- Aurivillius-phase SrBi2Ta2O9 (Cmc21), As on Ta's site: r2SCAN meta-GGA (remark: this charge state isn't settled) nearest-neighbour As–O distance, charge state +2 1.80 Å, off-centre displacement of the As atom at charge +2 0.21 Å